Calculated properties

Compound, Space group, System, Functional, Remark, Result
B3AlNSb3, R3m, -, PET-OMAD-S (machine-learned potential), without LO-TO splitting, highest zone-center phonon frequency 797 cm-1
WRu2Cu, Fm-3m, -, HSE, -, calculated band gap 0.00 eV
Co4AlIn2Ge, Pmmm, +1.5% biaxial strain in the (001) plane, r²SCAN+rVV10, -, net magnetic moment 0.35 μB/atom
PtZrS2Se2, P3m1, -, r²SCAN+D3(BJ), -, lowest optical phonon at the zone centre (negative if imaginary) 28.89 cm⁻¹
SnZnMn, P4/nmm, -, r²SCAN-L, not the ground state; doubtful: it includes the strain energy of another functional's geometry, formation energy -0.05 eV/atom
PbCd4S4Se, R3m, lattice fixed to that of Cd4HgS4Se, HSE, -, calculated band gap 1.91 eV
CuBS2, I-42d, -1% uniaxial strain along [110], vdW-DF, -, volume 15.3 Å³/atom
AlIn2ScN4, C2/m, -, mBJ, -, mean electron effective mass 0.24 m_e
A15 Mo3Ge, Pm-3n, -, GGA-PBEsol, -, bulk modulus 259 GPa
WAl5, R-3c, -, GGA-PBEsol, -, density of states within about 0.4 eV of the Fermi level 0.270 states/eV per atom
CdMgS2, Pm, -, PET-MAD-S 1.6 (machine-learned potential), -, volume 25.6 Å³/atom
CsCl-type AlIr, -, -, vdW-DF2, -, volume 14.6 Å³/atom
CaMnAs, P4/nmm, -, r²SCAN+D3(BJ), doubtful, lowest optical phonon at the zone centre (negative if imaginary) 110.2 cm⁻¹
SrBaNa2As2, P-4m2, -, r²SCAN, -, mean electron effective mass 0.21 m_e
NiAs-type TiAs, P63/mmc, under 2 GPa pressure, r²SCAN, -, resistivity from phonons at 300 K (in the basal plane) 46.93 μΩ cm; resistivity from phonons at 300 K (along c) 20.76 μΩ cm; electron-phonon coupling constant λ 0.334; electrons' mean free path at 300 K 4.162 nm
AuHfSc2, P4/mmm, -, LDA, -, lowest optical phonon at the zone centre (negative if imaginary) 89.57 cm⁻¹